With DFT-PBE, we obtain for tetragonal HfZrSi2O8 (I-4m2) (remark: doubtful: it includes the strain energy of another functional's geometry) an E_f of -3.11 eV atom⁻¹.
With MACE-MPA-0 (machine-learned potential), we obtain for rhombohedral VNiSi4 (R-3m) a GH of 57.21 GPa, a VRH-averaged elastic modulus E of 146.3 GPa, a stiffness matrix element C11 of 176.9 GPa, a stiffness matrix element C12 of 92.61 GPa, a stiffness matrix element C13 of 68.26 GPa and a stiffness matrix element C33 of 179.0 GPa.
With revTPSS, we obtain for osbornite (TiN) (+2.25% isotropic strain within the (001) plane) a mean density of states in a window of roughly ±0.2 eV centred on EF of 0.436 states/eV per atom, a Fermi-surface average of vF of 6.906 10⁵ m/s, a strain energy of 17.31 meV/atom and an avg. in-plane stress (+ = tension) of 13.84 GPa.
With DFT-PBEsol, we obtain for C3Si (P-4m2) (-1% biaxial strain in the (001) plane) a strain energy of 3.381 meV/atom and an avg. in-plane stress (+ = tension) of -6.481 GPa.
With HSE06@PBE, we obtain for monoclinic GeSiO4 (Cc) a calculated E_gap of 6.25 eV.
With MS2, we obtain for trigonal Si6Ge5Sn (P3m1) a calculated E_gap of 0.44 eV.
Calculations on orthorhombic Ti2SiGeO8 (Immm) (+1% isotropic strain within the (001) plane) with PET-MAD-S 1.6 (machine-learned potential) yield a strain energy of 4.213 meV/atom and an avg. in-plane stress (+ = tension) of 6.921 GPa.
With PW91, we obtain for orthorhombic La4Mn3FeSi4 (Pmm2) a magnetic moment per atom of 0.46 μB per atom.
Calculations on trigonal ZrSiGe2 (P3m1) with DFT-PBEsol yield a mean density of states in a window of roughly ±0.2 eV centred on EF of 0.463 states/eV per atom.
With DFT-PBE, we obtain for an isolated sheet of SnO a lattice constant a of 3.849 Å, an average nearest-neighbor distance of 2.257 Å, a thickness d from the bottommost to the topmost atom of 2.359 Å, a min. O–1NN distance of 2.257 Å and a maximum first-shell bond length around oxygen of 2.257 Å.
With vdW-DF-cx, we obtain for orthorhombic Hf2NbN3 (Immm) a mean density of states in a window of roughly ±0.2 eV centred on EF of 0.308 states/eV per atom.
In the lab, C (Fd-3m) shows a band gap of 5.4 eV (diamond, 300 K). Calculations on diamond (C) with HSEsol yield a calculated E_gap of 5.25 eV.